{"compound": "tetragonal TiSb₂ (titanium diantimonide)", "space_group": "I4/mcm", "system": "p-type carriers", "method": "r2SCAN + SOC", "remark": "The undoped crystal's own electrons and holes change the coefficient by 10 μV/K or more up to 10²¹ per cm³ at 300 K, up to 10²¹ at 600 K and up to 10²¹ at 900 K, and the second set's often at heavier doping and lower temperature too. Those values, of which some even have their sign reversed, hang on the overlap, and on giving electrons and holes the same relaxation time. HSE06 gives these bands no gap", "largest ratio of power factor to scattering time at room temperature [×10¹⁰ W/(m K² s)]": 4.9, "largest ratio of power factor to scattering time at 600 K [×10¹⁰ W/(m K² s)]": 13, "largest ratio of power factor to scattering time at 900 K [×10¹⁰ W/(m K² s)]": 18}
{"compound": "MgPt(BO3)2", "space_group": "R-3", "system": "holes", "method": "r2SCAN + SOC", "largest ratio of power factor to scattering time at room temperature [×10¹⁰ W/(m K² s)]": 25, "largest ratio of power factor to scattering time at 600 K [×10¹⁰ W/(m K² s)]": 31, "largest ratio of power factor to scattering time at 900 K [×10¹⁰ W/(m K² s)]": 28}
{"compound": "Ca2NI", "space_group": "P63/mmc", "system": "electrons", "method": "r2SCAN + SOC", "largest ratio of power factor to scattering time at room temperature [×10¹⁰ W/(m K² s)]": 12, "largest ratio of power factor to scattering time at 600 K [×10¹⁰ W/(m K² s)]": 30, "largest ratio of power factor to scattering time at 900 K [×10¹⁰ W/(m K² s)]": 49}
{"compound": "monoclinic SnZnCu₂Se₃S", "space_group": "Cm", "system": "electron transport", "method": "r2SCAN + SOC", "remark": "The undoped crystal's own electrons and holes change the coefficient by 10 μV/K or more up to 10¹⁸ per cm³ at 300 K, up to 10¹⁹ at 600 K and up to 10¹⁹ at 900 K, and the second set's often at heavier doping and lower temperature too. Those values hang on the gap, and on giving electrons and holes the same relaxation time. r2SCAN usually makes a gap too narrow. HSE06 gives these bands a gap of 0.68 eV", "peak relaxation-time-normalized power factor at 600 K with S at least 100 μV K⁻¹ in absolute value [×10¹⁰ W/(m K² s)]": 12}